Simulation summary

Formula; Case; Method; H z-coordinate relative to the top atoms of the clean slab (positive towards vacuum) [angstrom]; d_min(H–Ti) [angstrom]; net Bader charge of H [e]
TS for H penetration into the Si/Ti-terminated Ti5Si3(0001) surface; 2.1 H atoms per nm², between the lowest-energy surface and subsurface (depth ≤ 2.15 Å) sites; rev-vdW-DF2; -0.95; 1.97; -0.73